DFT results

With HSEsol, we obtain for BaO$_{8}$P$_{2}$Pb$_{2}$ in R3m, no. 160 a calculated E$_{g}$ of 4.85 eV.

Calculations on Ag$_{5}$Co$_{6}$Ta in Cmmm, no. 65 with EAM (force field) (remark: doubtful: it relaxed to a cell whose proportions differ from the given one's by over 8%) yield a compression modulus of 151 GPa.

With GGA-PBEsol, we obtain for BaCa$_{3}$Cu$_{2}$Rh$_{6}$ in R3m, no. 160 an atomic volume of 17.5 Å³ per atom.

Calculations on C$_{2}$H$_{5}$F$_{6}$N$_{2}$As in P2$_{1}$/c, no. 14 with PET-MAD-S 1.6+D3(BJ) (machine-learned potential) yield a compression modulus of 18 GPa.

With SCAN+rVV10, we obtain for La$_{8}$P$_{4}$SSe$_{2}$ in C2/m, no. 12 a density of states within about 0.4 eV of the Fermi energy of 0.534 states/eV per atom.

Calculations on O$_{6}$RhRuSr$_{2}$ in R$\bar{3}$, no. 148 with r²SCAN yield a lattice constant a of 5.627 Å, a c lattice constant of 13.35 Å, a calculated density of 6.469 g/cm³ and a nearest-neighbor distance averaged over all atoms of 2.072 Å.

Calculations on rock-salt SnTe in Fm-3m (+1.5% uniaxial strain along [111]) with TM yield a R(589 nm) of 70.97 %, a 589 nm refractive index of 3.077, an imaginary refractive index (589 nm) of 5.077, a 193 nm refractive index of 1.294 and an imaginary refractive index (193 nm) of 2.261. In experiments on unstrained SnTe (Fm-3m), the refractive index is 6.5 (at 1000 nm, 298 K).

Calculations on CuNi$_{5}$ in P$\bar{6}$m2, no. 187 (-1.5% biaxial strain in the (0001) plane) with SevenNet-l3i5 (machine-learned potential) yield a strain energy of 5.775 meV/atom and an average in-plane stress (tensile positive) of -5.841 GPa.

Calculations on Cs3K2AgSb2 in R-3m with MVS yield an electron band mass of 0.25 m₀.

With Stillinger-Weber (force field), we obtain for Hg3S2Se in R3m an atomic volume of 26.1 Å³ per atom.

Calculations on hcp Sc in P6$_{3}$/mmc, no. 194 with GGA-PBEsol yield a calculated density of 3.157 g/cm³, a nearest-neighbor distance averaged over all atoms of 3.168 Å, a lattice constant a of 3.279 Å, a c lattice constant of 5.080 Å and an average distance from the Sc site to its first coordination shell of 3.168 Å. In the lab, it shows a density of 2.99 g/cm³ (hexagonal, 298 K) and a = 3.308, c = 5.267 Å (hcp, 298 K).

With r²SCAN, we obtain for Mo$_{2}$Te$_{6}$W in P$\bar{6}$m2, no. 187 a calculated minimum direct band gap of 0.988 eV.